First-principles data

Within r²SCAN ΔSCF on HSE06 geometries, an O atom (bonded to 3 Zr at 2.06 to 2.13 Å; 2.6 Å from the defect's centre; 2.1 Å into the amorphous ZrO2 from the interface) at interstitial H (charge -1; 0.4 Å into the amorphous SiO2 from the interface) in a stack of a-ZrO2/a-SiO2 stack (remark: atoms' shifts narrowly missed their lab check; one small model of the interface; includes a wider rearrangement of the stack) is found to have an O 1s chemical shift relative to the same atom in the absence of the defect of -0.08 eV.
An O atom (neighbours Ga at 1.80 Å (which has 4 O), Ga at 2.03 Å (3 O), In at 2.11 Å (5 O); 3.17 Å from the defect) at an O vacancy (charge 0; the missing O was bonded to 1 In and 3 Ga; nearest metals Ga at 1.5 Å, Ga at 2.0 Å, Ga at 2.4 Å, In at 2.5 Å and Ga at 3.2 Å) in amorphous phase of In-Ga-Zn-O with 1:4:1 cation stoichiometry was studied in r²SCAN ΔSCF (remark: not checked against measurements; a learned potential made the glass), where its O 1s binding energy relative to the average for oxygen in the defect-free film equals -0.27 eV.
An O atom (bonded to 1 Si at 1.62 Å, 1 Hf at 2.14 Å and 1 Zr at 2.22 Å; 2.6 Å from the defect's centre; at the interface) at an O vacancy with added N (charge -1; 0.3 Å into the orthorhombic Hf0.5Zr0.5O2 from the interface) in a stack of orthorhombic Hf0.5Zr0.5O2(100) on amorphous SiO2 was studied in HSE06 ΔSCF (remark: atoms' shifts narrowly missed their lab check; one small model of the interface; the alloy is an ordered stand-in), where its O 1s chemical shift relative to the same atom in the absence of the defect equals -0.34 eV.
An O atom (in C4H10GaO3; bonded to 2 O; accepting an H bond from O) of the adsorbed product of the step O-GaEt2* + O3 → O-GaEt(CH2CH2-OOOH)* (earlier: GaEt3 binds at O-H and loses Et as C2H6) on β-phase Ga2O3 (010) facet with a hydroxyl layer of 5.8 terminally bound and 5.8 bridge-bonded OH per nm² (coverage 0.73 per nm²) was studied in HSE06 ΔSCF on r²SCAN+rVV10 geometries (remark: not checked against measurements; the product may have lower forms; less sure, as electrons probably drifted into a level that the hole pulls down), where its core-level shift of O 1s with respect to the O bonded to 2 O in gaseous O3 equals -7.29 eV.